Computed values

Task: estimate the GFN1-xTB (tight binding) result for tetragonal platinum(II) sulfide (PtS) (P4₂/mmc) (+1% uniaxial strain along [001], other dimensions held) (remark: doubtful: it relaxed to a cell whose proportions differ from the given one's by over 8%).
Answer: theoretical VBM–CBM gap 0.0 eV
In experiments on unstrained PtS (P42/mmc), the optical gap is 0.8 eV (298 K).

Q: What does GGA-PBEsol give for cubic HfPtSi (F-43m) (+2.4% biaxial strain in the (001) plane)?
A: The K0 is 158 GPa.

Q: What does GLLB-SC give for tetragonal C₃Si₂Ti (I-4m2) (+1% biaxial strain in the (001) plane, other dimensions held)?
A: The theoretical VBM–CBM gap is 1.7 eV.

Task: estimate the GGA-PBEsol result for B3 beryllium sulfide.
Answer: theoretical VBM–CBM gap 2.9 eV
In the lab, BeS (F-43m) shows a band gap of 5.5 eV.